First-principles data

compound  system  functional  local spin population from Voronoi analysis [electrons]
zinc-blende SiGe  Re-on-Si substitution (ReSi), an ordered alloy, charge 0, spin 1/2, about D2d symmetry, nucleus: Re with 4 Ge at 2.42 to 2.43 Å, part of the defect and with the most spin  DD-PBE0 on HSE06 geometries  0.835